## Ti₈InC₄ in I4/m
r²SCAN results
cell volume per atom: 14 Å^3/atom

## ZrCo7 in Fm-3m
PET-OMat-S (machine-learned potential) results
cell volume per atom: 12 Å^3/atom